compound & symmetry & method & cV(298 K) [J/g·K] \\
\hline
NaH₂PO₄·2H₂O & P2₁2₁2₁ & r2SCAN meta-GGA & 1.15 \\
ordered AgInTe₁.₅S₀.₅ & C2 & r2SCAN+rVV10 & 0.223 \\